Within r2SCAN molecular dynamics, the recoil ejection of HfCl from the surface of non-crystalline HfO2 bearing 6.7 OH nm⁻², then with Cl in place of OH at 3.3 nm⁻² (single trajectory, E_recoil = 14.33 eV, HfCl with its bridging ligands kicked collectively along the outward normal, 5 Hf–O + 1 Hf–Cl + 1 Cl–Hf bonds to the surface, Hf depth 3.39 Å below the top atom, cell area 1.19 nm², 0 K, leaving fragment = kicked atoms + ligands still attached − any lost) (remark: may be off, as the trajectory didn't conserve energy well; a learned potential made the glass) is found to have a kinetic energy associated with the fragment's normal velocity at 178.3 fs of 1.31 eV, a kinetic energy associated with the fragment's normal velocity at 232.09 fs of 0.47 eV, a kinetic energy associated with the fragment's normal velocity at 352.27 fs of 0.19 eV, a kinetic energy associated with the fragment's normal velocity at 460.23 fs of 0.29 eV and a kinetic energy associated with the fragment's normal velocity at 549.28 fs of 0.54 eV.